Simulation summary

YVAl6 (I4mm), (100) surface, 4.0 Å film | PBEsol | surface energy: 1.57 J/m2
GaPdLi2(110) slab (F-43m), 8.5 Å thick layer | LDA (remark: doubtful: it includes the strain energy of another functional's geometry) | surface energy: 1.12 J/m2
In5P3Sb2 (I-4m2), (100) surface, 8.7 Å film | r2SCAN (remark: doubtful: it includes the strain energy of another functional's geometry) | surface energy: 0.53 J/m2
tetragonal BaO2 (I4/mmm), (110) surface, 10.7 Å film | PET-MAD-S 1.6+D3(BJ) (machine-learned potential) | surface energy: 0.64 J/m2
Cd2CaAs2(11-20) slab (P-3m1), 6.7 Å thick layer | PW91 (remark: doubtful: it includes the strain energy of another functional's geometry) | surface energy: 0.64 J/m2
NiPtGeSi(010) slab (P21/m), 3.5 Å thick layer | PBE (remark: doubtful: it includes the strain energy of another functional's geometry) | surface energy: 1.16 J/m2
rock salt strontium sulfide(110) slab (Fm-3m), 12.8 Å thick layer | PBE | surface energy: 0.81 J/m2
CoCu2 (I4/mmm), (001) surface, 5.5 Å film | PBEsol | surface energy: 1.88 J/m2
AgLi3(110) slab (Fm-3m), 9.1 Å thick layer | PET-OMat-S (machine-learned potential) | surface energy: 0.53 J/m2
FeB-type lanthanum monosilicide(010) slab (Pnma), 7.9 Å thick layer | PBEsol | surface energy: 1.02 J/m2
GaAlN2 (Pmn21), (100) surface, 7.9 Å film | LDA (remark: doubtful: it includes the strain energy of another functional's geometry) | surface energy: 2.23 J/m2
Al3ScO6(10-10) slab (P-3m1), 8.2 Å thick layer | SevenNet-l3i5 (machine-learned potential) | surface energy: 1.08 J/m2
YScN2(110) slab (P4/mmm), 7.0 Å thick layer | vdW-DF-C09 (remark: doubtful: it includes the strain energy of another functional's geometry) | surface energy: 1.38 J/m2
Sc3Y2N5(010) slab (Immm), 9.3 Å thick layer | PBE (remark: doubtful: it includes the strain energy of another functional's geometry) | surface energy: 0.96 J/m2
FeCo2Pt (Pmmm), (110) surface, 8.4 Å film | PBE (remark: doubtful: it includes the strain energy of another functional's geometry) | surface energy: 1.76 J/m2
chromium(111) slab (Im-3m), 5.7 Å thick layer | ADP (force field) (remark: doubtful) | surface energy: 2.32 J/m2 [measured: Cr (Im-3m): mean surface energy = 2.3 J/m² (at the melting point)]
Al3InSc2N6(10-10) slab (P31m), 14.8 Å thick layer | PET-OMat-S+D3(BJ) (machine-learned potential) | surface energy: 1.66 J/m2
silicon-II(001) slab, 7.9 Å thick layer | WC (remark: doubtful: it includes the strain energy of another functional's geometry) | surface energy: 1.05 J/m2 [measured: Si (Fd-3m): surface energy = 1.24 J/m² (single crystal, solid-vapour)]
NbHfN2(11-20) slab (P-3m1), 7.5 Å thick layer | PET-OMat-S (machine-learned potential) | surface energy: 2.06 J/m2
rock salt niobium carbide(001) slab (Fm-3m), 11.2 Å thick layer | PBEsol (remark: doubtful: it includes the strain energy of another functional's geometry) | surface energy: 1.81 J/m2 [measured: NbC (Fm-3m): mean surface energy = 2.35 J/m²]
GaInSb2(11-20) slab (P3m1), 9.1 Å thick layer | TPSS (remark: doubtful: it includes the strain energy of another functional's geometry) | surface energy: 0.30 J/m2
D023 ZrAl3 (I4/mmm), (100) surface, 8.0 Å film | EAM (force field) | surface energy: 1.02 J/m2
dicalcium nitride(11-20) slab (R-3m), 7.1 Å thick layer | WC (remark: doubtful: it includes the strain energy of another functional's geometry) | surface energy: 0.84 J/m2
SnKAs(10-10) slab (P63mc), 7.1 Å thick layer | PET-MAD-S 1.6 (machine-learned potential) | surface energy: 0.64 J/m2